{"compound": "ScCoIn₅", "space_group": "P4/mmm, No. 123", "method": "r2SCAN", "elastic constant (C11) [GPa]": 140, "elastic constant (C12) [GPa]": 44.7, "elastic constant (C13) [GPa]": 55.8, "elastic constant (C33) [GPa]": 133, "elastic constant (C44) [GPa]": 33.4, "elastic constant (C66) [GPa]": 39.8}
{"compound": "Mg₂Rh₅P₃", "space_group": "Cmc2₁, No. 36", "method": "r2SCAN", "resistivity times mean free path along worst axis [×10⁻¹⁶ Ω m²]": 90.0}
{"compound": "Ba₃Au₄", "space_group": "Cmcm, No. 63", "method": "r2SCAN", "interband ε2 (0.5 eV)": 42, "interband ε2 (0.75 eV)": 28, "interband ε2 (1 eV)": 22, "interband ε2 (1.25 eV)": 19, "interband ε2 (1.5 eV)": 17, "interband ε2 (2 eV)": 13}
{"compound": "Pd3Pt", "space_group": "Pmm2", "method": "r2SCAN", "magnetisation [T]": 0.31, "spin polarisation at Fermi level [%]": -56}
{"compound": "C₁₀H₁₁NTe", "space_group": "P1̄, No. 2", "method": "HSE06", "calculated least direct gap [eV]": 3.82, "calculated band gap with spin-orbit coupling [eV]": 3.78, "calculated least direct gap with spin-orbit coupling [eV]": 3.82}
{"compound": "ThRuGa₂", "space_group": "P2₁/m, No. 11", "method": "r2SCAN", "mean interband ε2 from 800 to 2500 nm": 29}
{"compound": "TaNb₂C₂", "space_group": "Immm, No. 71", "method": "r2SCAN", "states at the Fermi level per eV per atom of its element (Ta 5d)": 0.47, "states at the Fermi level per eV per atom of its element (Nb 4d)": 0.50, "states at the Fermi level per eV per atom of its element (C 2p)": 0.082}
{"compound": "RbCuI₂Br₆", "space_group": "P1̄, No. 2", "method": "HSE06", "calculated least direct gap [eV]": 0.88, "calculated band gap with spin-orbit coupling [eV]": 0.68, "calculated least direct gap with spin-orbit coupling [eV]": 0.75}